First-principles data

Hf2SnSrO6 in R3
functional: LDA (VWN)
calculated energy band gap: 3.00 eV

Nb5Si3 (pentaniobium trisilicide) in I4/mcm, (110) biaxial strain, ε∥ = -3.6%, ε⊥ = 0
functional: SOGGA
calculated energy band gap: 0.00 eV
measured: unstrained Nb5Si3 (I4/mcm): band gap = 0 eV (metallic, no gap)